According to HSE06, an O vacancy with added F near the interface of SiO2 on the polar faces of 4H-SiC (5.0 Å into the amorphous SiO2 from interface 1, the Si face, (0001), of 4H-SiC against SiO2) (remark: one site in one model; not checked against measurements) has a reaction energy of defect passivation against molecular F2, with the Fermi level half the band gap above the 4H-SiC valence band edge (positive if endothermic, negative if exothermic) of -4.50 eV and a HF-based passivation reaction energy with 1/2 H2 by-product (negative if exothermic), Fermi energy at mid-gap of 4H-SiC of -1.59 eV.
At the HSE06 level, an O vacancy with added F near the interface of amorphous HfO2 on amorphous Al2O3 (5.5 Å into the amorphous HfO2 from interface 1) (remark: one site in one model; a lower structure may be missing; includes a wider rearrangement of the stack; not checked against measurements) shows a ΔE_pass relative to F2 molecules, EF at mid-gap of a-HfO2 (negative = exothermic) of -4.39 eV and an energy of reaction for passivation from HF with 1/2 H2 given off, Fermi energy at midgap of amorphous HfO2 (negative = exothermic) of -1.48 eV.
At the HSE06 level, near-interfacial V_O defect containing 2 added F atoms, a-HfO2 on a-InGaZnO4 (2.0 Å from interface 2 on the amorphous InGaZnO4 side) (remark: one site in one model; a nearby site is lower; a lower state of another sort isn't counted; a lower structure may be missing; the defect moves or rebonds away from this site; not checked against measurements) shows a ΔE_pass relative to F2 molecules, EF at mid-gap of a-InGaZnO4 (negative = exothermic) of -5.01 eV and a ΔE for passivation by 2 HF with H2 released, negative if exothermic, EF at mid-gap of a-InGaZnO4 of 0.80 eV.
At the HISS level, the F-decorated V_N near the interface of h-BN on 1L MoS2 (1.8 Å into the h-BN from interface 1) (remark: one site in one model; includes a wider rearrangement of the stack; not checked against measurements) shows a passivation energy relative to molecular F2, EF at mid-gap of single-layer MoS2, negative when exothermic of -4.28 eV and a passivation reaction energy (negative if exothermic) from HF, releasing 1/2 H2 (Fermi level at mid-gap of monolayer MoS2) of -1.24 eV.
At the HISS level, a nitrogen dangling bond with three Ga neighbours plus an added F atom, near the interface of SiO2 grown on the polar faces of GaN (1.1 Å from the SiO2/N-face GaN(000-1) interface (interface 2), on the GaN side) (remark: one site in one model; the site was built around H, so may be tight; a lower structure may be missing; not checked against measurements) shows a passivation energy referenced to molecular F2 (negative = exothermic, EF at mid-gap of GaN) of -1.23 eV and a passivation ΔE (exothermic negative) for reaction with HF giving off 1/2 H2, Fermi level at gap center of GaN of 1.81 eV.
At the r2SCAN level, a dangling bond on a Si atom bonded to three N, with F added, near the interface of Si3N4 on the polar orientations of Al0.25Ga0.75N (interface 2, Al0.25Ga0.75N (000-1) (N face)/amorphous Si3N4, d = 1.0 Å into the Si3N4) (remark: one site in one model; the site was built around H, so may be tight; a lower structure may be missing; not checked against measurements) shows a passivation energy referenced to molecular F2 (negative = exothermic, EF at mid-gap of Al0.25Ga0.75N) of -4.81 eV and a passivation ΔE (exothermic negative) for reaction with HF giving off 1/2 H2, Fermi level at gap center of Al0.25Ga0.75N of -1.99 eV.
At the HISS level, C_O with added F near the a-Al2O3/a-InGaZnO4 interface (1.2 Å from interface 1 on the amorphous InGaZnO4 side) (remark: one site in one model; includes a wider rearrangement of the stack; an unsure charge correction; its depth differs with its charge; not checked against measurements) shows a ΔE_pass relative to F2 molecules, EF at mid-gap of a-InGaZnO4 (negative = exothermic) of -2.82 eV and an energy of reaction for passivation from HF with 1/2 H2 given off, Fermi energy at midgap of amorphous InGaZnO4 (negative = exothermic) of 0.22 eV.
At the HSE06 level, an O dangling bond (backed by one Si) with added F near the interface of SiO2 on Si(001) (4.0 Å into the amorphous SiO2 from interface 1) (remark: one site in one model; the site was built around H, so may be tight; a lower structure may be missing; the passivant doesn't stay bonded at the defect; the defect moves or rebonds away from this site; not checked against measurements) shows a ΔE_rxn for passivation (ref. molecular F2, EF at Si midgap, neg. = exothermic) of -1.08 eV and an energy change on passivation by HF, giving off 1/2 H2, with the Fermi level at the centre of the silicon band gap (negative if energy is released) of 1.82 eV.
According to r2SCAN, a nitrogen dangling bond with three Ga neighbours plus an added F atom, near the interface of SiO2 grown on the polar faces of Al0.25Ga0.75N (1.1 Å from the SiO2/N-face Al0.25Ga0.75N(000-1) interface (interface 2), on the Al0.25Ga0.75N side) (remark: one site in one model; the site was built around H, so may be tight; a lower structure may be missing; not checked against measurements) has a passivation energy referenced to molecular F2 (negative = exothermic, EF at mid-gap of Al0.25Ga0.75N) of -1.14 eV and a passivation ΔE (exothermic negative) for reaction with HF giving off 1/2 H2, Fermi level at gap center of Al0.25Ga0.75N of 1.68 eV.
According to HSE06, Al_In with added F near the a-HfO2/a-In2O3 interface (0.3 Å from interface 1 on the amorphous In2O3 side) (remark: one site in one model; the passivant doesn't stay bonded at the defect; not checked against measurements) has a ΔE_pass relative to F2 molecules, EF at mid-gap of a-In2O3 (negative = exothermic) of -1.11 eV and an energy of reaction for passivation from HF with 1/2 H2 given off, Fermi energy at midgap of amorphous In2O3 (negative = exothermic) of 1.80 eV.
According to r2SCAN, oxygen vacancy with incorporated fluorine near the interface between amorphous ZrO2 and the amorphous Al2O3 beneath it (1.8 Å from interface 1 on the amorphous ZrO2 side) (remark: one site in one model; a lower structure may be missing; not checked against measurements) has a ΔE_pass relative to F2 molecules, EF at mid-gap of a-ZrO2 (negative = exothermic) of -4.05 eV and an energy of reaction for passivation from HF with 1/2 H2 given off, Fermi energy at midgap of amorphous ZrO2 (negative = exothermic) of -1.23 eV.
At the HISS level, oxygen vacancy with incorporated fluorine near the interface between amorphous Al2O3 and the amorphous SiO2 beneath it (5.2 Å from interface 1 on the amorphous Al2O3 side) (remark: one site in one model; a nearby site is lower; a lower state of another sort isn't counted; includes a wider rearrangement of the stack; a lower structure may be missing; not checked against measurements) shows a ΔE_pass relative to F2 molecules, EF at mid-gap of a-Al2O3 (negative = exothermic) of -5.19 eV and an energy of reaction for passivation from HF with 1/2 H2 given off, Fermi energy at midgap of amorphous Al2O3 (negative = exothermic) of -2.15 eV.